DFT results

| formula | symmetry | system | functional | remark | result |
|---|---|---|---|---|---|
| N2 adsorbed on Cu(111) | - | - | optB88-vdW//rev-vdW-DF2 | the same calculation in rev-vdW-DF2 missed its lab check | surface binding energy of the adsorbate, E_b (negative if bound) -0.10 eV; formation energy (reference species: NH3(g), H2(g)) 1.44 eV |
| alpha-quartz SiO2 | P3221 | C on O's site next to Hf on Si's site, charge +1, C1 symmetry, local vibrational mode: the only one, mainly a stretch of O-C | HSE06 at r2SCAN's lattice | its lab check passed, but had no case like this | harmonic vibrational frequency 1362 cm-1 |
| bare Ru(0001) | - | reaction MoCl5 → MoCl4* + Cl* at a full inhibitor layer of butanethiol (bound by BuSH → C4H9S* + ½ H2; 5.7 per nm²), 1.57 nm² cell | rev-vdW-DF2//r2SCAN+rVV10 | not checked against measurements; its electronic state is in doubt; the inhibitors move aside, over an unknown barrier; the top may be a constrained point on the way into the layer | TS energy relative to separated reactants 1.35 eV; transition-state destabilization by the inhibitor (positive if raised), inhibited minus uninhibited surface at their respective best sites 6.43 eV |
| dissociative electron capture by gaseous CoClBr2 to give CoBr2 + Cl⁻ | - | - | PBE0-D3(BJ)//ωB97X-D3(BJ) | not checked against measurements | 0 K thermochemical threshold energy -1.52 eV |
| bare TiN(100) | - | reaction RuCp2 → C10H9Ru* + H* (by C-H scission, on the surface's metal atoms; RuCp2 = bis(cyclopentadienyl)ruthenium) at a full inhibitor layer of acetic acid (bound by AcOH → C2H3O2* + ½ H2; 5.6 per nm²), 1.78 nm² cell | rev-vdW-DF2//r2SCAN+rVV10 | not checked against measurements; from a constrained structure, not a true saddle | TS energy relative to separated reactants 4.74 eV; energy barrier with respect to the adsorbed state 5.15 eV; transition-state destabilization by the inhibitor (positive if raised), inhibited minus uninhibited surface at their respective best sites 3.91 eV |
| zincblende Si0.5Ge0.5 | - | vacancy on the silicon sublattice next to interstitial hydrogen (V_Si–H_i), chemically ordered alloy, most stable configuration at every charge state | HSE | it may have changed its form; not checked against measurements | ΔE_form (-1% strain, uniaxial stress ∥ [110], q = +1, E_F at VBM, most stable orientation) -33 meV |
| WSi2 (tungsten silicide) | I4/mmm | free-standing [001] NW (diameter 1.28 nm), wire stoichiometry W25Si50, 75 atoms in the 1D unit cell, temperature 300 K, axial current flow | r²SCAN | not checked against measurements | ballistic Landauer conductance 8.89 G₀; G_ballistic/A 0.533 ×10¹⁵ S/m²; area-normalized ballistic conductance relative to bulk 3.95; conductivity relative to bulk at the same constant relaxation time 2.20 |
| an isolated pair of neutral B and Bi atoms | - | lowest electronic state found, relative to the separate atoms | scalar-relativistic PBE0 | not checked against measurements | interaction energy at a separation of 0.2 Å 6616.4 eV; interaction energy at a separation of 0.25 Å 4131.9 eV; interaction energy at a separation of 0.3 Å 2728.3 eV; interaction energy at a separation of 0.35 Å 1859.7 eV; interaction energy at a separation of 0.4 Å 1311.0 eV; interaction energy at a separation of 0.45 Å 953.5 eV |
| substitutional N at the O site in a-InGaZnO with In:Ga:Zn = 3:2:1 | - | first coordination shell of the O site before defect formation: Ga 1.89 Å, Zn 1.94 Å, In 2.18 Å, In 2.49 Å | r²SCAN | a learned potential made the glass; not checked against measurements, and a related check on crystals missed; one site in one model | ΔE_rxn of O vacancy filling (½N2 reference, charge 0 → -1, E_F = E_C, negative when favored) -0.03 eV; ΔE_rxn of O vacancy filling (½N2 reference, charge +2 → -1, E_F = E_C, negative when favored) 0.30 eV |
| gas-phase reaction SiCl(CH3)3 + HOSiH2OSiH2OH → Si(CH3)3(OSiH2OSiH2OH) + HCl | - | second reactant: a molecular model of a pair of neighbouring silanols; surface modeled: silica | r2SCAN-D4//ωB97X-D3(BJ) | not checked against measurements; a proton relay through the neighboring OH wasn't searched, and can be far lower | H(TS) − H(separated reactants) at 298 K on the singlet (S = 0) surface 80.8 kJ/mol |
| gas-phase negative-ion formation process YI + e⁻ → I⁻ + Y | - | - | B2GP-PLYP-D3(BJ)//ωB97X-D3(BJ) | not checked against measurements; an atom's spin-orbit lowering may be too small | 0 K thermochemical threshold energy 0.95 eV |
| gas-phase ion-pair formation e⁻ + AsH2(NHMe) → AsH(NHMe)⁺ + H⁻ + e⁻ | - | - | CCSD(T)//ωB97X-D3(BJ) | not checked against measurements | 0 K thermochemical threshold energy 9.13 eV |
| substitutional Ti on the Zr site in freestanding 1T-ZrSe2 monolayer | - | - | HSE | a lower bound, as the guest's own compounds aren't counted; not checked against measurements | formation enthalpy of the neutral defect, ΔH_f(q = 0), Zr-rich, Ti chemical potential set by hcp Ti 0.98 eV; formation enthalpy of the neutral defect, ΔH_f(q = 0), Se-rich, Ti chemical potential set by hcp Ti -3.73 eV |
| α-Al2O3(0001) slab with a fluorinated surface holding 10.2 F per nm² | - | reaction Al* + 3 F* + HBr(g) → Al vacancy + AlF2Br(g) + HF(g) at a top Al atom (originally bonded to 3 F and 3 O), surface: rebuilt, cell area: 1.37 nm² | ωB97M-V//r2SCAN+rVV10 | r2SCAN+rVV10 missed its lab check on which materials etch; the starting site has a lower form; the surface has many rebuilt forms, and lower ones may exist | net reaction energy per atom removed 4.79 eV |
| monoclinic HfO2 | P21/c | interstitial nickel (Ni_i), charge +1, spin 1/2, about Ci symmetry, nucleus: Hf with 7 O at 2.03 to 2.28 Å, 4.72 Å from the atom with the most spin, mean of 2 alike | HSE | hardly checked against measurements for such a metal; the isotropic part lacks core polarization | A_iso(¹⁷⁷Hf) -1.17 MHz; ¹⁷⁷Hf anisotropic hyperfine parameter b (A∥ = a + 2b) -0.01 MHz |
| gas-phase dissociative ionization e⁻ + BMe(NH2) → B(NH2)⁺ + CH3 + 2 e⁻ | - | - | r2SCAN-D4//ωB97X-D3(BJ) | not checked against measurements | 0 K thermochemical threshold energy 11.77 eV |
| Rh(111) with adsorbed COH | - | - | rev-vdW-DF2 | this method missed its lab check | formation energy relative to CH4(g), H2O(g) and H2(g) 0.84 eV |
| HCO adsorbed on Ni/Si-terminated NiSi(010) (axes b < a < c) | - | - | rev-vdW-DF2 | - | net QTAIM charge on the adsorbate -1.53 e; adsorbate-induced work function change, one adsorbate per 1.16 nm² -0.02 eV; upper end of the adsorbate's harmonic vibrational spectrum 2995 cm-1 |
| low-density a-InGaZnO4 model with ρ = 4.75 g·cm⁻³ | - | Ga atom (bonded to 4 O at 1.78 to 1.89 Å), sample 6, generated by quenching, no defect introduced | r2SCAN with semicore states | such values missed their lab check; a learned potential made the glass | gallium-71 quadrupolar coupling C_Q -20.5 MHz |
| non-crystalline In-Zn oxide of metal composition In:Zn = 1:5 | - | In atom (bonded to 5 O; 3.91 Å from the defect) at interstitial H (charge -1; as H on metal; nearest metals Zn at 1.7 Å, Zn at 1.7 Å, In at 2.7 Å, In at 3.0 Å and Zn at 3.0 Å) | r²SCAN | such values missed their lab check, which had only other elements; a learned potential made the glass; usually not the lowest form at this charge | C_Q (e²qQ/h) of ¹¹⁵In 102 MHz; electric field gradient asymmetry parameter 0.82 |
| Sc-doped wurtzite AlN with Sc on 50% of cation sites, filling adjacent (0001) planes one after another | - | stress-free conditions, Al24Sc24N48 computational cell, 48 formula units reversing polarization by the lowest-barrier unconstrained path located | r2SCAN+rVV10 | not checked against measurements; the path passes a structure below both polar states; its saddle is one of uniform reversal | activation barrier for ferroelectric switching 35.4 meV per formula unit |
| Pt3 adsorbed on clean wurtzite ZnO(10-10) | - | without surface reaction | r2SCAN+rVV10 | this method missed its lab check; rests on an intact structure that is metastable against reacting with the surface; the flat form isn't level | energy of the heaped or upright form less the flat-lying form 0.58 eV |
| homogeneous gas-phase protolytic reaction between NbBr5 and HCl producing NbBr4Cl and HBr | - | - | ωB97X-D3(BJ) | - | entropy change from separated reactants to the transition state on the singlet potential energy surface at 298 K and 1 bar -143.9 J/(mol K); ΔZPVE from the separated reactants to the singlet TS -3.5 kJ/mol |
| hydroxylated m-ZrO2(-111) with 4.5 bridging OH/nm² | - | reaction O-H* + Hf(MeCp)2Me(OMe) → O-Hf(MeCp)2Me* + MeOH (Hf(MeCp)2Me(OMe) = methoxo(methyl)bis(methylcyclopentadienyl)hafnium), cell footprint 1.33 nm² | optB88-vdW//r2SCAN+rVV10 | r2SCAN+rVV10 missed its lab check on barriers; a lower path may exist; includes a rearrangement of the surface | energy barrier with respect to the adsorbed state 0.64 eV |